{"formula": "MnAlSi", "sg": "I4mm, #107", "case": "spin polarisation off", "xc": "r2SCAN", "E_form [eV atom⁻¹]": -0.29}
{"formula": "YCu₂Be₃", "sg": "P6/mmm, #191", "xc": "r2SCAN", "E_form [eV atom⁻¹]": -0.18}